Computed values

atomic N adsorbed on TiN(111), with a full layer of NH in the places of the next N (coverage of 1.08 nm⁻²) was studied in RPBE (remark: an idealized termination; a bond of the surface opens), where its min. d(N–Ti), adsorbate N to surface Ti equals 2.02 Å.